| formula | space group | system | theory | remark | result |
|---|---|---|---|---|---|
| S3 Se1 Zn4 | P-43m | silver interstitial, chemically ordered alloy, elemental reservoirs (Δμi = 0 for all species) | rev-vdW-DF2 with HSE06 band edges | a lower state may be missing; not checked against measurements | energy of defect formation with the Fermi level at the gap centre 2.02 eV; q minimizing the formation energy E_f(q) at EF = Eg/2 above the VBM 1 e |
| aqueous equilibrium [Bi(SO4)(H2O)6]⁺ + SO4²⁻ ⇌ [Bi(SO4)2(H2O)6]⁻ | - | ligand, in any protonation state: sulfate | r2SCAN-D4/SMD//B3LYP-D4 with 12 explicit outer waters | the same calculation in ωB97M-V/SMD missed its lab check; the method's mean absolute error on like measurements is 2.9 log units | log10 of the stability constant at 25 °C 3.5 |
| reaction Ru(chd)(CO)3* → Ru(cyclo[CH2CHCHCHCHCH])(CO)3* + H* on Al/Ru-terminated RuAl(110) | - | chd: 1,3-cyclohexadiene | harmonic transition-state theory on rev-vdW-DF2 | this method missed its lab check on barriers; a ligand is bound by another atom than usual; the barrier may be far too high, as the path may not begin at the reactant's lowest pose | base-10 logarithm of the per-site reverse rate constant in s⁻¹ at 300 °C and unit coverages -4.0 |
| Co_Ir at the IrAl(110)/α-quartz SiO2(0001) coincidence interface with O-terminated SiO2 | - | substitution at the most open Ir site, coverage one solute per 1.27 nm², 10 and 6 surface cells matched, relative rotation 0°, SiO2 strained 1.4% and -0.6% | DFT-r2SCAN | not checked against measurements; an idealized interface, with no sites tried inside the SiO2; the partner has distorted; the host has moments that may be an artifact | bulk-to-segregation-site energy difference for the solute, substitutional in bulk IrAl as reference (negative = exothermic segregation) -1.17 eV |
| surface reaction HCOOH(ad) → CHOH(ad) + O(ad) on ethylbenzene-modified Ru(10-15) (1.8 molecules nm⁻²) | - | 1.69 nm² cell, PhEt: ethylbenzene | r2SCAN+rVV10//rev-vdW-DF2 | the same calculation in rev-vdW-DF2 missed its lab check on clean surfaces' barriers; an adsorbed state may be short-lived | activation barrier relative to the adsorbed reactant 0.81 eV |
| initially bare rutile TiO2(110), after replacing 5.2 O per nm² by S | - | 1.15 nm² cell | rev-vdW-DF2//r2SCAN+rVV10 | sensitive to the slab's thickness | vacuum level shift relative to the unmodified surface, referenced to the electrostatic potential deep in the slab 0.40 eV |
| amorphous Si2N2O with 1.7 NH2, 3.4 OH and 3.4 NH per nm² | - | etch step (*N)(*O)2Si(NH2) + H2O(g) → (*N)(*O)Si(NH2)(OH) + *OH (H2O breaking the Si-O back bond), at the Si that starts bonded to O at 1.63, O at 1.64, N at 1.71 and N at 1.72 Å, whose 1.63 Å bond breaks, 1.18 nm² cell | HSE06-D3(BJ)//r2SCAN+rVV10 | its edge-sharing tetrahedra may be unusually reactive; one patch of a glass that a learned potential made; one site of one small amorphous model; the surface is metastable, as it has a lower form | computed band gap of the thin slab with adsorbed products, including surface states 5.01 eV |
| clean m-HfO2(001) | - | surface Hf atom (bonded to 4 O, and to 2 Cl of the adsorbate; 0.5 Å below the adsorbate-free surface's top heavy atom) beside intact adsorbed Cl2, coverage 0.95 × 10¹⁴ cm⁻² | r2SCAN ΔSCF on r2SCAN+rVV10 geometries | its lab check passed, but had no case like this; the surface is metastable, as it has a lower form; partly dissociated, with a bond stretched by over 18%; at best metastable, as a reacted form is lower; a bond of the surface opens; less sure for a transition metal in a compound | Hf 4f7/2 relative binding energy (substrate line set to zero) 0.18 eV; Hf 4f7/2 core-level shift excluding final-state screening, relative to the same line of the substrate 0.08 eV; relaxation contribution to the Hf 4f7/2 chemical shift with respect to the substrate peak 0.10 eV |